Task: estimate the r2SCAN meta-GGA result for La2Zn5Ge (Cmcm).
Answer: resistivity times mean free path along worst axis 40.1 ×10⁻¹⁶ Ω m²

Q: What does r2SCAN meta-GGA give for Ga3Pt4Y2Ge (P-4m2)?
A: The resistivity times mean free path along worst axis is 84.7 ×10⁻¹⁶ Ω m².